According to r2SCAN, the V_Ti–C complex in orthorhombic TiSi$_{2}$ (space group Cmcm, #63) (remark: not checked against measurements) has a log10 of the vacancy concentration per host atom required to trap 50% of the C at 100 °C of -8.7, a log10 of the vacancy concentration per host atom required to trap 50% of the C at 400 °C of -5.0 and a log10 of the vacancy concentration per host atom required to trap 50% of the C at 800 °C of -3.2.
At the RPBE on rescaled r2SCAN geometries level, carbon trapped by the vanadium vacancy in hexagonal VSi$_{2}$ (space group P6$_{2}$22, #180) (remark: not checked against measurements) shows a log10 of the vacancy concentration per host atom required to trap 50% of the C at 100 °C of -12.1, a log10 of the vacancy concentration per host atom required to trap 50% of the C at 400 °C of -7.1 and a log10 of the vacancy concentration per host atom required to trap 50% of the C at 800 °C of -4.9.